Sc4PAs3 [Cmmm] (+1.5% uniaxial strain along [010]) was studied in r2SCAN, where its density of states within about 0.2 eV of the Fermi level equals 0.105 states/eV per atom, its energy relative to the unstrained cell equals 2.592 meV/atom and its uniaxial stress, positive in tension equals 2.717 GPa.
Within r2SCAN, trigonal MgLaPd2Ge2 [P-3m1] is found to have a formation energy of -0.82 eV per atom.